fcc Al, under uniaxial strain of -0.5% in the [110] direction; DFT-r2SCAN; intrinsic resistivity at 300 K 2.1 micro-ohm cm; vs measured: unstrained Al (Fm-3m): resistivity 2.8 μΩ cm (293 K)